Calculated properties

Li<sub>Ta</sub> in Ta<sub>2</sub>GaC MAX phase (substituted fraction x = 1/16) was studied in PET-MAD-S 1.6 (machine-learned potential), where its substitution energy equals 1.1 eV.